Calculated properties

amorphous In-Ga oxide (In:Ga = 1:1), mean spectrum of 8 random O atoms, defect-free, quenched sample 5, 1 eV broadening, energy scale calibrated to ZnO's measured peak; LAK with a full core hole on r2SCAN geometries (remark: such values missed their lab check; a learned potential made the glass); onset of the O K-edge absorption (where the cross-section reaches 0.25 Mb) 531.83 eV; centroid of the O K-edge absorption (over 528 to 548 eV) 538.50 eV; peak energy of the O K-edge absorption (1st of 2 peaks) 533.7 eV; peak energy of the O K-edge absorption (2nd of 2 peaks) 537.9 eV
InGaZnO4 (amorphous), O atom (neighbours Ga at 1.85 Å (which has 4 O), In at 2.06 Å (5 O), In at 2.13 Å (6 O)), quenched sample no. 5, free of defects, convolved with a 1 eV broadening function, energies calibrated on the observed peak of ZnO; r2SCAN with a full core hole (remark: such values missed their lab check; a learned potential made the glass); onset of the O K-edge absorption (where the cross-section reaches 0.25 Mb) 531.93 eV; centroid of the O K-edge absorption (over 528 to 548 eV) 538.51 eV; peak energy of the O K-edge absorption (1st of 2 peaks) 533.7 eV; peak energy of the O K-edge absorption (2nd of 2 peaks) 537.1 eV
amorphous multicomponent oxide with In, Ga and Zn cations in a mole ratio of 10:1:1, O atom (of a hydroxyl; neighbours In at 2.16 Å (which has 5 O), In at 2.29 Å (6 O), In at 2.46 Å (6 O); H at 0.972 Å; 0.97 Å from the defect) at interstitial H (charge +1; as a hydroxyl; nearest metals In at 2.7 Å, In at 2.7 Å, In at 2.7 Å, In at 3.2 Å and In at 3.2 Å), broadening of 1 eV, energy axis shifted so the ZnO peak matches experiment; r2SCAN with a full core hole (remark: such values missed their lab check; a learned potential made the glass; the structure isn't a minimum in HSE06); onset of the O K-edge absorption (where the cross-section reaches 0.25 Mb) 533.56 eV; centroid of the O K-edge absorption (over 528 to 548 eV) 539.10 eV; peak energy of the O K-edge absorption (1st of 2 peaks) 535.6 eV; peak energy of the O K-edge absorption (2nd of 2 peaks) 539.6 eV
amorphous multicomponent oxide with In, Ga and Zn cations in a mole ratio of 1:4:1, O atom (neighbours Ga at 1.86 Å (which has 5 O), Ga at 1.88 Å (5 O), Ga at 1.91 Å (5 O)), quenched sample no. 7, free of defects, convolved with a 1 eV broadening function, energies calibrated on the observed peak of ZnO; r2SCAN with half a core hole (remark: such values missed their lab check; a learned potential made the glass); onset of the O K-edge absorption (where the cross-section reaches 0.25 Mb) 532.90 eV; centroid of the O K-edge absorption (over 528 to 548 eV) 539.52 eV; peak energy of the O K-edge absorption (the only peak) 535.7 eV
indium gallium oxide (amorphous, 2 In per 1 Ga), O atom (of a hydroxyl; neighbours In at 2.15 Å (which has 5 O), In at 2.20 Å (6 O), In at 2.25 Å (6 O); H at 0.986 Å; 0.99 Å from the defect) at interstitial H (charge +1; as a hydroxyl; nearest metals In at 2.5 Å, In at 2.7 Å, Ga at 2.7 Å, In at 2.7 Å and In at 2.9 Å), broadening of 1 eV, energy axis shifted so the ZnO peak matches experiment; r2SCAN with half a core hole (remark: such values missed their lab check; a learned potential made the glass); onset of the O K-edge absorption (where the cross-section reaches 0.25 Mb) 533.75 eV; centroid of the O K-edge absorption (over 528 to 548 eV) 540.09 eV; peak energy of the O K-edge absorption (1st of 3 peaks) 535.0 eV; peak energy of the O K-edge absorption (2nd of 3 peaks) 539.5 eV; peak energy of the O K-edge absorption (3rd of 3 peaks) 541.4 eV
amorphous Ga-Zn oxide (Ga:Zn = 1:1), O atom (of a hydroxyl; neighbours Ga at 1.83 Å (which has 4 O), Ga at 1.92 Å (5 O); H at 1.013 Å; 1.01 Å from the defect) at interstitial H (charge +1; as a hydroxyl; nearest metals Zn at 2.5 Å, Ga at 2.5 Å, Ga at 2.5 Å, Ga at 2.6 Å and Zn at 2.8 Å), 1 eV broadening, energy scale calibrated to ZnO's measured peak; r2SCAN with a full core hole (remark: such values missed their lab check; a learned potential made the glass; includes a lasting rearrangement of the glass); onset of the O K-edge absorption (where the cross-section reaches 0.25 Mb) 533.93 eV; centroid of the O K-edge absorption (over 528 to 548 eV) 540.07 eV; peak energy of the O K-edge absorption (1st of 3 peaks) 535.4 eV; peak energy of the O K-edge absorption (2nd of 3 peaks) 539.2 eV; peak energy of the O K-edge absorption (3rd of 3 peaks) 541.4 eV
amorphous multicomponent oxide with In, Ga and Zn cations in a mole ratio of 2:1:2, O atom (of a hydroxyl; neighbours In at 2.10 Å (which has 5 O), In at 2.20 Å (6 O); H at 1.008 Å; 1.01 Å from the defect) at interstitial H (charge +1; as a hydroxyl; nearest metals Zn at 2.5 Å, In at 2.6 Å, In at 2.7 Å, Zn at 2.9 Å and In at 3.1 Å), broadening of 1 eV, energy axis shifted so the ZnO peak matches experiment; LAK with a full core hole on r2SCAN geometries (remark: such values missed their lab check; a learned potential made the glass); onset of the O K-edge absorption (where the cross-section reaches 0.25 Mb) 532.50 eV; centroid of the O K-edge absorption (over 528 to 548 eV) 539.37 eV; peak energy of the O K-edge absorption (1st of 2 peaks) 533.6 eV; peak energy of the O K-edge absorption (2nd of 2 peaks) 540.1 eV
amorphous multicomponent oxide with In, Ga and Zn cations in a mole ratio of 2:3:1, O atom (neighbours In at 2.05 Å (which has 4 O), In at 2.08 Å (5 O), In at 2.11 Å (5 O)), quenched sample no. 7, free of defects, convolved with a 1 eV broadening function, energies calibrated on the observed peak of ZnO; LAK with a full core hole on r2SCAN geometries (remark: such values missed their lab check; a learned potential made the glass); onset of the O K-edge absorption (where the cross-section reaches 0.25 Mb) 531.25 eV; centroid of the O K-edge absorption (over 528 to 548 eV) 538.29 eV; peak energy of the O K-edge absorption (1st of 3 peaks) 532.7 eV; peak energy of the O K-edge absorption (2nd of 3 peaks) 536.7 eV; peak energy of the O K-edge absorption (3rd of 3 peaks) 538.4 eV
amorphous multicomponent oxide with In, Ga and Zn cations in a mole ratio of 2:2:1, O atom (of a hydroxyl; neighbours Zn at 2.08 Å (which has 4 O), Zn at 2.08 Å (5 O), In at 2.18 Å (5 O); H at 0.988 Å; 0.99 Å from the defect) at interstitial H (charge +1; as a hydroxyl; nearest metals Zn at 2.5 Å, Zn at 2.6 Å, Ga at 2.7 Å, In at 2.7 Å and In at 2.9 Å), broadening of 1 eV, energy axis shifted so the ZnO peak matches experiment; r2SCAN with a full core hole (remark: such values missed their lab check; a learned potential made the glass); onset of the O K-edge absorption (where the cross-section reaches 0.25 Mb) 533.39 eV; centroid of the O K-edge absorption (over 528 to 548 eV) 539.38 eV; peak energy of the O K-edge absorption (1st of 3 peaks) 536.8 eV; peak energy of the O K-edge absorption (2nd of 3 peaks) 538.7 eV; peak energy of the O K-edge absorption (3rd of 3 peaks) 541.5 eV
indium zinc oxide (amorphous, 2 In per 1 Zn), O atom (of a hydroxyl; neighbours Zn at 1.96 Å (which has 4 O), In at 2.18 Å (6 O); H at 0.979 Å; 0.98 Å from the defect) at interstitial H (charge +1; as a hydroxyl; nearest metals Zn at 2.4 Å, Zn at 2.5 Å, In at 2.6 Å, Zn at 2.6 Å and Zn at 3.0 Å), broadening of 1 eV, energy axis shifted so the ZnO peak matches experiment; r2SCAN with half a core hole (remark: such values missed their lab check; a learned potential made the glass); onset of the O K-edge absorption (where the cross-section reaches 0.25 Mb) 533.42 eV; centroid of the O K-edge absorption (over 528 to 548 eV) 539.75 eV; peak energy of the O K-edge absorption (1st of 3 peaks) 535.6 eV; peak energy of the O K-edge absorption (2nd of 3 peaks) 538.9 eV; peak energy of the O K-edge absorption (3rd of 3 peaks) 540.5 eV
indium zinc oxide (amorphous, 5 In per 1 Zn), O atom (neighbours Zn at 2.00 Å (which has 4 O), In at 2.14 Å (5 O), In at 2.19 Å (5 O), In at 2.23 Å (7 O)), quenched sample no. 3, free of defects, convolved with a 1 eV broadening function, energies calibrated on the observed peak of ZnO; LAK with a full core hole on r2SCAN geometries (remark: such values missed their lab check; a learned potential made the glass); onset of the O K-edge absorption (where the cross-section reaches 0.25 Mb) 531.69 eV; centroid of the O K-edge absorption (over 528 to 548 eV) 538.35 eV; peak energy of the O K-edge absorption (1st of 3 peaks) 533.7 eV; peak energy of the O K-edge absorption (2nd of 3 peaks) 538.4 eV; peak energy of the O K-edge absorption (3rd of 3 peaks) 546.7 eV
indium gallium oxide (amorphous, 1 In per 5 Ga), O atom (neighbours Ga at 1.87 Å (which has 5 O), Ga at 1.97 Å (4 O), In at 2.03 Å (6 O); 3.56 Å from the defect) at an O vacancy (charge 0; the missing O was bonded to 4 Ga; nearest metals Ga at 1.9 Å, Ga at 1.9 Å, Ga at 2.4 Å, Ga at 2.8 Å and Ga at 3.1 Å), broadening of 1 eV, energy axis shifted so the ZnO peak matches experiment; LAK with a full core hole on r2SCAN geometries (remark: such values missed their lab check; a learned potential made the glass; includes a lasting rearrangement of the glass); onset of the O K-edge absorption (where the cross-section reaches 0.25 Mb) 531.60 eV; centroid of the O K-edge absorption (over 528 to 548 eV) 538.87 eV; peak energy of the O K-edge absorption (1st of 3 peaks) 533.4 eV; peak energy of the O K-edge absorption (2nd of 3 peaks) 535.2 eV; peak energy of the O K-edge absorption (3rd of 3 peaks) 541.2 eV
amorphous multicomponent oxide with In, Ga and Zn cations in a mole ratio of 1:3:6, O atom (neighbours Ga at 1.83 Å (which has 4 O), Zn at 1.92 Å (4 O), Zn at 1.93 Å (4 O)), quenched sample no. 8, free of defects, convolved with a 1 eV broadening function, energies calibrated on the observed peak of ZnO; r2SCAN with a full core hole (remark: such values missed their lab check; a learned potential made the glass); onset of the O K-edge absorption (where the cross-section reaches 0.25 Mb) 532.27 eV; centroid of the O K-edge absorption (over 528 to 548 eV) 538.56 eV; peak energy of the O K-edge absorption (1st of 3 peaks) 534.7 eV; peak energy of the O K-edge absorption (2nd of 3 peaks) 537.1 eV; peak energy of the O K-edge absorption (3rd of 3 peaks) 543.5 eV
In2O3 (amorphous), O atom (neighbours In at 2.09 Å (which has 5 O), In at 2.18 Å (6 O), In at 2.22 Å (6 O), In at 2.27 Å (6 O)), quenched sample no. 7, free of defects, convolved with a 1 eV broadening function, energies calibrated on the observed peak of ZnO; r2SCAN with half a core hole (remark: such values missed their lab check; a learned potential made the glass); onset of the O K-edge absorption (where the cross-section reaches 0.25 Mb) 531.73 eV; centroid of the O K-edge absorption (over 528 to 548 eV) 538.09 eV; peak energy of the O K-edge absorption (1st of 2 peaks) 533.7 eV; peak energy of the O K-edge absorption (2nd of 2 peaks) 538.5 eV
gallium zinc oxide (amorphous, 2 Ga per 1 Zn), O atom (neighbours Ga at 1.81 Å (which has 4 O), Ga at 1.86 Å (4 O), Zn at 1.99 Å (4 O)), quenched sample no. 6, free of defects, convolved with a 1 eV broadening function, energies calibrated on the observed peak of ZnO; r2SCAN with half a core hole (remark: such values missed their lab check; a learned potential made the glass); onset of the O K-edge absorption (where the cross-section reaches 0.25 Mb) 532.83 eV; centroid of the O K-edge absorption (over 528 to 548 eV) 539.41 eV; peak energy of the O K-edge absorption (1st of 2 peaks) 537.8 eV; peak energy of the O K-edge absorption (2nd of 2 peaks) 545.3 eV
gallium zinc oxide (amorphous, 1 Ga per 5 Zn), O atom (of a hydroxyl; neighbours Zn at 2.06 Å (which has 4 O), Zn at 2.14 Å (5 O), Ga at 2.15 Å (5 O); H at 0.970 Å; 0.97 Å from the defect) at interstitial H (charge +1; as a hydroxyl; nearest metals Zn at 2.5 Å, Zn at 2.5 Å, Ga at 2.7 Å, Zn at 2.9 Å and Zn at 3.3 Å), broadening of 1 eV, energy axis shifted so the ZnO peak matches experiment; r2SCAN with a full core hole (remark: such values missed their lab check; a learned potential made the glass); onset of the O K-edge absorption (where the cross-section reaches 0.25 Mb) 533.11 eV; centroid of the O K-edge absorption (over 528 to 548 eV) 539.10 eV; peak energy of the O K-edge absorption (1st of 2 peaks) 535.6 eV; peak energy of the O K-edge absorption (2nd of 2 peaks) 540.6 eV